- AgZnGa (P3m1), Ge substituting for Ga, 1 in 9: PBEsol (remark: doubtful) substitution energy 0.34 eV
- Sc6IrSb2 (P-62m, no. 189), (10-10) surface plane, 19.8 Å film: PBEsol work function 3.31 eV